Simulation summary

CrMnMgS4 in C2/c, no. 15 was studied in HSE06 hybrid DFT, where its ε∞ equals 7.79, its index of refraction equals 2.79, its optical anisotropy Δn equals 0.156, its R (below Eg) equals 0.223 and its electronic polarizability equals 22.1 Å³ per formula unit.

Holes in Zr2ON2 in P1 was studied in r2SCAN with spin–orbit coupling, where its largest ratio of power factor to scattering time at 300 K equals 7.8 ×10¹⁰ W/(m K² s), its largest ratio of power factor to scattering time at 600 K equals 13 ×10¹⁰ W/(m K² s) and its largest ratio of power factor to scattering time at 900 K equals 15 ×10¹⁰ W/(m K² s).